* Cu3TaSe2S2 (space group Cmm2): GW (G₀W₀@r²SCAN) calculated smallest valence-to-conduction band separation at the same k-point 3.26 eV, calculated band-gap energy (incl. SOC) 2.78 eV, calculated smallest direct gap including spin–orbit coupling (SOC) 3.24 eV
* Hf2Co2Si (space group Cmmm): r²SCAN site-averaged Co spin moment (incl. induced contributions) 0.50 Bohr magnetons